Computed values

* Ca2Ge(011) (Pnma) on a LaAlO3(11-20) (R-3c) substrate: r²SCAN+rVV10 W_sep 1.27 J/m2, shortest interatomic distance across the interface 2.20 Å, interfacial dipole energy -0.52 eV
* Sr3SiO(010) (Pnma)/ZrO2(100) (Pca21) heterojunction: r²SCAN+rVV10 with HSE06 band edges hole barrier from Sr3SiO into ZrO2 5.04 eV, electron barrier from ZrO2 into Sr3SiO 0.22 eV
* BaTiO3(11-20) (R3m) on an AlP(110) (F-43m) substrate: r²SCAN+rVV10 W_sep 1.76 J/m2, shortest interatomic distance across the interface 1.83 Å, interfacial dipole energy -2.21 eV
* FeF2(110) (P42/mnm)/SrZnO2(101) (Pnma) heterojunction: r²SCAN+rVV10 with HSE06 band edges hole barrier from FeF2 into SrZnO2 0.40 eV, electron barrier from SrZnO2 into FeF2 0.25 eV
* film of La3Tc on Al2O3: r2SCAN meta-GGA (remark: a learned potential made the glass; this method failed a lab check: effective work function on HfO₂) effective work function (EWF) 3.510 eV
* InGaO3(0001) (P63/mmc) on a ScAl3N4(010) (Cm) [wurtzite (11-20)] substrate: r²SCAN+rVV10 W_sep 2.72 J/m2, shortest interatomic distance across the interface 1.72 Å, interfacial dipole energy 0.13 eV
* interface between CuSe2 and AlN(0001): r²SCAN with HSE06 band edges (remark: this method failed its lab check) n-type barrier height 2.66 eV, p-type barrier height 2.95 eV
* interface of Si0.4375Ge0.5625 with Si0.75Ge0.25, pseudomorphic on Si0.75Ge0.25(110): HSE06 with spin–orbit coupling electron barrier from Si0.4375Ge0.5625 into Si0.75Ge0.25 -0.109 eV, hole barrier from Si0.4375Ge0.5625 into Si0.75Ge0.25 0.329 eV, calculated E_g(Si0.4375Ge0.5625) 0.815 eV, calculated E_g(Si0.75Ge0.25) 1.035 eV
* interface between Ga0.8Si0.2O0.97N0.42 and 4H-SiC: r²SCAN with hybrid band edges (remark: a learned potential made the glass) hole tunneling barrier 1.429 eV
* crystalline WZr on amorphous HfO2 with 4.5 O/nm² between them: r2SCAN meta-GGA (remark: a learned potential made the glass; this method failed its lab check) effective work function (EWF) 3.591 eV
* interface of Al0.75Ga0.25As with In0.5Ga0.5P, pseudomorphic on GaAs(001): HSE06 with spin–orbit coupling electron barrier from Al0.75Ga0.25As into In0.5Ga0.5P -0.080 eV, hole barrier from Al0.75Ga0.25As into In0.5Ga0.5P 0.060 eV, calculated E_g(Al0.75Ga0.25As) 1.961 eV, calculated E_g(In0.5Ga0.5P) 1.940 eV
* I-42d ZnGeP2(110) on I-42d ZnGeAs2(110): HSE06 hybrid DFT (remark: not checked against measurements) hole barrier from ZnGeP2 into ZnGeAs2 -0.49 eV, electron barrier from ZnGeAs2 into ZnGeP2 0.33 eV
* Pt on amorphous Al2O3: r2SCAN meta-GGA (remark: a learned potential made the glass) Φ_m,vac (separated metal slab) 5.420 eV, unrelaxed W_sep 1.113 J/m2
* AgInS2(110) (I-42d) contacted by Ta2C(0001) (P-3m1): r²SCAN+rVV10 with HSE06 band edges (remark: this method failed a lab check: a barrier's change between two metals on one substrate) n-type barrier height -0.12 eV, p-type barrier height 1.57 eV
* I4/mmm Ba3In2O6(001) on P-4m2 AlInP2(100) [zincblende (110)]: r²SCAN+rVV10 with HSE06 band edges hole barrier from Ba3In2O6 into AlInP2 -0.87 eV, electron barrier from AlInP2 into Ba3In2O6 -0.94 eV
* NbN(10-10) (P-6m2) on an AlInN2(010) (Pmc21) [wurtzite (10-10)] substrate: r²SCAN+rVV10 shortest interatomic distance across the interface 1.92 Å, interfacial dipole energy 1.98 eV